- orthorhombic ordered GaP₀.₂₅As₀.₇₅ (Amm2): r²SCAN+rVV10 cell volume per atom 22 Å³/atom
- Pb2P2S7 (C2), +0.5% uniaxial strain along [001]: PBEsol (remark: doubtful) electron band mass 1.15 m_e
- Ni2In-type Fe₂Ge: LDA net magnetization 1.3 μ_B/atom
- cubic Al1 C1 Ni3 (Pm-3m): PBE (remark: doubtful) bulk elastic modulus 196 GPa